According to DFT-HSE06, Sn2PbSi [P3m1] (at 4.5 GPa) has a density of states within about 0.2 eV of the Fermi level of 0.108 states/eV per atom.